Computed values

Sn₂Zn₂GeO₈ in C2, #5 | DFT (r2SCAN) (remark: doubtful: the cell and its end members may not have kept one structure) | energy of mixing from Zn2Ge3O8 and Zn2Sn3O8 in the C2/m structure 17.26 meV/atom